First-principles data

r2SCAN meta-GGA gives a Zn atom (bonded to 4 O; to 5 O without the defect; 2.38 Å from the defect) at an O vacancy (charge +2; the missing O was bonded to 1 In, 1 Ga and 2 Zn; nearest metals In at 2.3 Å, Zn at 2.4 Å, Zn at 2.5 Å, Ga at 2.8 Å and Zn at 3.4 Å) in amorphous InGaZnO4 with a low mass density of 5.24 g cm⁻³ (remark: not checked against measurements; a learned potential made the glass; without the cell's charged background, about 0.2 eV higher per unit of positive charge; with the core hole its sign may differ) an initial-state Zn 1s core-level shift (CLS) from the mean Zn binding energy in the defect-free film of 0.95 eV and an initial-state zinc 1s core-electron binding energy minus that of the same atom without the defect of 0.57 eV.

r2SCAN meta-GGA predicts that a Zn atom (bonded to 4 O and 1 H; to 4 O without the defect; 2.03 Å from the defect) at an O vacancy holding one H (charge +1; as H on metal; the missing O was bonded to 2 Ga and 1 Zn; nearest metals Ga at 1.7 Å, Ga at 1.9 Å, Zn at 2.0 Å, In at 3.2 Å and Zn at 3.4 Å) in amorphous In-Ga-Zn-O (In:Ga:Zn = 1:1:2) (remark: not checked against measurements; a learned potential made the glass; without the cell's charged background, about 0.2 eV higher per unit of positive charge; with the core hole its sign may differ) has an initial-state Zn 1s core-level shift (CLS) from the mean Zn binding energy in the defect-free film of 0.35 eV and an initial-state zinc 1s core-electron binding energy minus that of the same atom without the defect of 0.45 eV.

r2SCAN meta-GGA gives a Zn atom (bonded to 4 O; 2.88 Å from the defect) at interstitial H (charge -1; as H on metal; nearest metals Zn at 1.7 Å, Zn at 1.7 Å, Zn at 2.9 Å, In at 2.9 Å and Zn at 3.1 Å) in amorphous indium-zinc oxide (1:3 In:Zn) (remark: not checked against measurements; a learned potential made the glass; usually not the lowest form at this charge; without the cell's charged background, about 0.2 eV higher per unit of positive charge; with the core hole its sign may differ) an initial-state Zn 1s core-level shift (CLS) from the mean Zn binding energy in the defect-free film of -0.24 eV and an initial-state zinc 1s core-electron binding energy minus that of the same atom without the defect of -0.01 eV.

r2SCAN meta-GGA gives a Zn atom (neighbours O at 1.83, 1.87, 1.96 and 2.31 Å; nearest metal Zn at 2.80 Å; 2.4 Å from the defect) at interstitial H (charge +1; as a hydroxyl; nearest metals Zn at 2.4 Å, Ga at 2.5 Å, In at 2.7 Å, Zn at 2.8 Å and Ga at 3.1 Å) in amorphous In-Ga-Zn-O (In:Ga:Zn = 2:1:1) (remark: not checked against measurements; a learned potential made the glass; without the cell's charged background, about 0.2 eV higher per unit of positive charge; with the core hole its sign may differ) an initial-state Zn 1s core-level shift (CLS) from the mean Zn binding energy in the defect-free film of 0.34 eV and an initial-state zinc 1s core-electron binding energy minus that of the same atom without the defect of 0.45 eV.